Simulation summary

At the RPBE level, LiPtGa2 (space group Fm-3m, no. 225) shows a lattice constant a of 6.231 Å. In the lab, it shows a = 6.055 Å (filled CaF2 type).
According to DFT-LDA, Hf0.75Zr0.25O2 (polar orthorhombic Pca2₁) doped with Sr on 3.12% of the cation sublattice and charge-balanced by vacancies on 1.56% of O sites (cell and ions relaxed to zero stress, single Hf23Zr8SrO63 SQS cell) (remark: not checked against measurements) has a lattice constant a of 5.201 Å, a lattice constant b of 4.992 Å and a lattice constant c of 5.029 Å.
According to DFT-LDA, ZrO2 in the polar orthorhombic phase (space group Pca2_1, No. 29) with uncompensated V_O on 3.12% of O sites (film orientation: (111), biaxial strain: +2%, cell: Zr32O62) (remark: not checked against measurements) has a lattice constant a of 5.254 Å, a lattice constant b of 5.057 Å and a lattice constant c of 5.044 Å.
At the DFT-LDA level, GaN with 4.17% cation-site Nd doping in the layered-hexagonal (h-BN-type) phase, layers held planar (cell and ions relaxed to zero stress, single Ga46Nd2N48 SQS cell) (remark: not checked against measurements) shows a lattice constant a of 3.316 Å and a lattice constant c of 4.691 Å.